DFT results

Ru monomer on Cu(100) with a quarter of the first-layer atoms replaced by Mg
functional: transition-state theory on r2SCAN+rVV10
remark: not checked against measurements; the adatom is metastable, as it's lower once it enters or rearranges the surface; the added element's arrangement is assumed
single-path hopping rate in the most favorable direction at 25 °C: 0.025 s⁻¹
single-path hopping rate in the most favorable direction at 100 °C: 19 s⁻¹
single-path hopping rate in the most favorable direction at 250 °C: 35000 s⁻¹
single-path hopping rate in the most favorable direction at 400 °C: 2.2e+06 s⁻¹